crystal & symmetry & system & theory & remark & A$_{iso}$(¹⁷⁷Hf) [MHz] & dipolar ¹⁷⁷Hf hyperfine coupling constant T (A∥ = a$_{iso}$ + 2T) [MHz] \\
\hline
monoclinic hafnium dioxide & No. 14 & pair made of Ca on the Hf site and N on the O site, charge +2, spin 1/2, on the O site with 3 Hf at a mean 2.08 Å, about C1 symmetry, nucleus: Hf with 7 O at 2.05 to 2.22 Å and 1 N at 2.60 Å, 2.6 Å from the atom with the most spin & HSE06 & the isotropic part lacks core polarization & -3.29 & 1.97 \\